Calculated properties

Formula  Symmetry  Theory  B0 [GPa]
cubic CuGaIrTi  F4̄3m  r2SCAN  196
BaZnGaAl2  I4mm  r2SCAN  57
monoclinic ordered Ba₀.₅Sr₀.₅Bi₂  Pm  r²SCAN+rVV10  33
rhombohedral P₂TeY₄  R3̄m  r²SCAN+rVV10  68
orthorhombic RuTm₃  Pnma  r2SCAN  70
rhombohedral Bi₃CeK₃Se₈  R3̄m  r²SCAN+rVV10  32
KLi4NbO5  P-1  r2SCAN  76
tetragonal Co₄Zn₅  I4/mmm  r2SCAN  138
BaLa2In3  P4/mmm  r2SCAN  40
triclinic C₁₆H₁₀FNOS  P1̄  r²SCAN+rVV10  12
hexagonal Au₃La  P6₃/mmc  r2SCAN  84
monoclinic Ba₂GaSn₂  C2/m  r2SCAN  31
orthorhombic BrClCsH  Ima2  r²SCAN+rVV10  14
orthorhombic As₃OSr₃Ta  Pnma  r²SCAN+rVV10  50
YSc2Au4Zn  R-3m  r2SCAN  94
orthorhombic HfSTi₂  Cmcm  r2SCAN  150
orthorhombic Cs₂LiO₄P  Cmc2₁  r2SCAN  33
tetragonal strontium hafnium oxide (SrHfO₃)  P4/mbm  r2SCAN  165
tetragonal Al₄Ca₂Pt₃Zn  P4̄m2  r2SCAN  102
tetragonal GaRh₃  I4/mmm  r2SCAN  241
tetragonal Ir₂PdZn₉  P4/mmm  r2SCAN  153
orthorhombic F₅O₂Zn₂  Cmmm  r2SCAN  86
rhombohedral nickel(III) fluoride (NiF₃)  R3̄  r²SCAN+U  57
Sr3V2O6  P-1  r²SCAN+U  121
tetragonal TiW₈  I4/mmm  r2SCAN  293
Ta6CrRh  I4/mmm  r2SCAN  224
monoclinic MnSi₂Y  P2₁/m  r2SCAN  99
orthorhombic Al₆Tc  Cmcm  r2SCAN  117
cubic BiMg₃  Pm3̄m  r2SCAN  43
tetragonal ordered TaW₀.₈Mo₀.₂  P4/mmm  r2SCAN  253
Nb3GaC2  P63/mmc  r2SCAN  219
orthorhombic C₂InLiN₄  Pbcn  r2SCAN  72